DFT results

When a surface Zr atom (bonded to 6 O, and to Cl of the adsorbate; 1.5 Å below the adsorbate-free surface's top heavy atom; one of 2 alike) beside intact adsorbed MoOCl4 on hydroxyl-covered monoclinic ZrO$_2$($\bar{1}$11) with a bridging OH density of 4.5 × 10¹⁴ cm⁻² (adsorption density 0.75 nm⁻²) is calculated with HSE06 ΔSCF on r²SCAN+rVV10 geometries (remark: its lab check passed, but had no case like this; a bond of the surface opens; less sure for a transition metal in a compound), the Zr 3d5/2 binding energy shift relative to the substrate peak is 0.10 eV.